Calculated properties

With r²SCAN+U, we obtain for MoCdTlF₆ (space group P3̄1c, no. 163) a 4d orbital population per Mo atom (occupied states) of 3.8, a normalized first moment of the occupied Mo 4d projected density of states about the VBM of -2.42 eV, a 2p orbital population per F atom (occupied states) of 5.7 and a normalized first moment of the occupied F 2p projected density of states about the VBM of -4.30 eV.